At the PBEsol on r2SCAN geometries level, Y_Ga at the (0001) I1 stacking fault in gallium nitride [No. 186] (charge state 0) (remark: not checked against measurements) shows a ΔE_seg (site adjacent to the fault plane, nearest position, negative = segregation favored) of 0.009 eV and a minimum segregation energy among sites near the fault, negative if attractive of 0.004 eV. According to RPBE on rescaled rev-vdW-DF2 geometries, Al incorporated at one Si lattice site in the surface plane of CoSi(100) with mixed Co–Si termination (remark: the same calculation in rev-vdW-DF2 missed its lab check on pure metals) has an E_seg (vs. equivalent site 4.4 Å deep, negative when this site is preferred) of 0.17 eV. At the r²SCAN level, substitutional Al on the Si site at the (4,2) single Shockley stacking fault on the (0001) plane in silicon carbide [No. 186] (polytype 6H, Zhdanov numbers along the outward normal of the Si face, net charge -1) (remark: not checked against measurements) shows a dopant segregation energy at the site closest to the fault plane, taken from the side of the polar fault with the lower dopant energy, negative values meaning segregation is favored of 0.004 eV and a dopant segregation energy at the most favorable site near the fault, taken from the side of the polar fault with the lower dopant energy, negative values meaning segregation is favored of -0.043 eV. At the r2SCAN (VASP) level, Ti substituting for Ru at an intrinsic stacking fault (ISF) on (111) in ruthenium [No. 225] (remark: not checked against measurements) shows a ΔE_seg (site adjacent to the fault plane, nearest position, negative = segregation favored) of 0.151 eV and a minimum segregation energy among sites near the fault, negative if attractive of -0.067 eV. According to HSE06 on r2SCAN geometries (VASP), Ge substituting for Si at the (111) coherent twin boundary in silicon [No. 227] (charge state 0) (remark: not checked against measurements) has a ΔE_seg (site adjacent to the fault plane, nearest position, negative = segregation favored) of -0.013 eV. At the r²SCAN level, I_O at the (0001) I1 stacking fault in zinc oxide [No. 186] (charge state +1) (remark: not checked against measurements) shows a dopant segregation energy at the site closest to the fault plane, taken from the side of the polar fault with the lower dopant energy, negative values meaning segregation is favored of -0.010 eV and a dopant segregation energy at the most favorable site near the fault, taken from the side of the polar fault with the lower dopant energy, negative values meaning segregation is favored of -0.060 eV. According to PBEsol on r2SCAN geometries, Cd_Al at the (110) APB in aluminum arsenide [No. 216] (translated along the interface relative to the ideal geometry, total charge -1) (remark: not checked against measurements; the reference site may not be converged) has a ΔE_seg (site adjacent to the fault plane, nearest position, negative = segregation favored) of 0.046 eV and a minimum segregation energy among sites near the fault, negative if attractive of -0.104 eV. At the PBEsol on r2SCAN geometries level, Mg substituting for Cu at the (111) coherent twin boundary in copper [No. 225] (remark: not checked against measurements) shows a ΔE_seg (site adjacent to the fault plane, nearest position, negative = segregation favored) of -0.029 eV. At the BEEF-vdW on rescaled rev-vdW-DF2 geometries level, Sb_Ni in the outermost plane of δ-Ni₂Si(100) (Ni termination) (axis convention b < a < c) (remark: the same calculation in rev-vdW-DF2 missed its lab check on pure metals; reference state: run without spin, though it may be magnetic) shows an E_seg (vs. equivalent site 4.4 Å deep, negative when this site is preferred) of -4.10 eV. At the PBEsol on r2SCAN geometries level, C solute atom at an Al lattice site near the I2 SF on (0001) of aluminum nitride [No. 186] (charge state +1) (remark: not checked against measurements) shows a dopant segregation energy at the site closest to the fault plane, taken from the side of the polar fault with the lower dopant energy, negative values meaning segregation is favored of 0.410 eV and a dopant segregation energy at the most favorable site near the fault, taken from the side of the polar fault with the lower dopant energy, negative values meaning segregation is favored of 0.019 eV. According to r²SCAN, the Al vacancy at the top of the slip by 1/6[11-2] on (111) in Al [Fm-3m] (remark: not checked against measurements) has a ΔE_seg (site adjacent to the fault plane, nearest position, negative = segregation favored) of -0.084 eV. According to RPBE on rescaled r2SCAN geometries (VASP), Pb substituting for Au at an intrinsic stacking fault (ISF) on (111) in gold [No. 225] (remark: not checked against measurements) has a ΔE_seg (site adjacent to the fault plane, nearest position, negative = segregation favored) of -0.087 eV. According to RPBE on r2SCAN geometries, Cr substituting for Rh at the (111) coherent twin boundary in rhodium [No. 225] (remark: not checked against measurements) has a ΔE_seg (site adjacent to the fault plane, nearest position, negative = segregation favored) of -0.022 eV and a minimum segregation energy among sites near the fault, negative if attractive of -0.058 eV. At the RPBE on r2SCAN geometries level, P on Ir's site at the coherent twin boundary on (111) in Ir [Fm-3m] (remark: not checked against measurements; a lower structure may be missing) shows a ΔE_seg (site adjacent to the fault plane, nearest position, negative = segregation favored) of -0.154 eV. At the PBEsol on rescaled r2SCAN geometries (VASP) level, Sn substituting for Ge at the (111) coherent twin boundary in germanium [No. 227] (charge state 0) (remark: not checked against measurements) shows a ΔE_seg (site adjacent to the fault plane, nearest position, negative = segregation favored) of -0.027 eV.